DFT results

Calculations on the gas-phase dissociative electron attachment e⁻ + ZrCl(OMe)3 → Zr(OMe)3 + Cl⁻ with r²SCAN-D4//ωB97X-D3(BJ) (remark: not checked against measurements) yield an E<sub>th</sub> (thermochemical, 0 K) of 1.60 eV.